Within DFT-HSE06, Ir on Sb's site in BiSbTe3 [P2/m] (an ordered alloy) (remark: this method missed its lab check) is found to have a single stable charge state of the dopant of 0.00 e.

Bismuth replacing antimony (Bi_{Sb}) in ordered AlSb0.125As0.875 [No. 216] (an ordered alloy) was studied in DD-RSH-CAM (remark: a further charge may be stable), where its single stable charge state of the dopant equals 0.00 e.

Selenium replacing tellurium (Se_{Te}) in alpha-As2Te3 (on the 4i site with 3 As neighbours at a mean 2.80 Å) was studied in DFT-HSE06 (remark: a further charge may be stable; this method missed its lab check), where its single stable charge state of the dopant equals 0.00 e.

Scandium replacing indium (Sc_{In}) in ordered In0.25Al0.75P [No. 215] (an ordered alloy) was studied in DD-RSH-CAM, where its single stable charge state of the dopant equals 0.00 e.

Within DFT-HSE06, In on Bi's site in rhombohedral Bi2Se3 [R-3m] (remark: a further charge may be stable; this method missed its lab check) is found to have a single stable charge state of the dopant of 0.00 e.

Within r2SCAN with HSE06 band edges, O on S's site in zinc-blende ZnS [F-43m] is found to have a single stable charge state of the dopant of 0.00 e.

Indium replacing gallium (In_{Ga}) in ordered Ga0.25Al0.75P [No. 215] (an ordered alloy) was studied in DFT-HSE06, where its single stable charge state of the dopant equals 0.00 e.

Within DD-RSH-CAM, tellurium replacing selenium (Te_{Se}) in As2Se3 [No. 12] (on the 4i site with 3 As neighbours at a mean 2.62 Å) (remark: a lower state may be missing; this method missed its lab check) is found to have a single stable charge state of the dopant of 0.00 e.

Within r2SCAN+rVV10 with HSE06 band edges, tellurium replacing selenium (Te_{Se}) in clausthalite (PbSe) (remark: this method missed its lab check) is found to have a single stable charge state of the dopant of 0.00 e.

Within r2SCAN with HSE06 band edges, interstitial K in BN [F-43m] (remark: a lower state may be missing; the carriers may be the host's own; a further charge may be stable) is found to have a single stable charge state of the dopant of 1 e.

Gallium replacing aluminum (Ga_{Al}) in ordered AlSb0.5As0.5 [No. 115] (an ordered alloy) was studied in r2SCAN+rVV10 with HSE06 band edges, where its single stable charge state of the dopant equals 0.00 e.

Scandium replacing gallium (Sc_{Ga}) in luzonite Ga0.75Al0.25As (an ordered alloy) was studied in r2SCAN with HSE06 band edges, where its single stable charge state of the dopant equals 0.00 e.

Strontium replacing magnesium (Sr_{Mg}) in ordered Mg0.125Zn0.875Se [No. 216] (an ordered alloy) was studied in DFT-HSE06, where its single stable charge state of the dopant equals 0.00 e.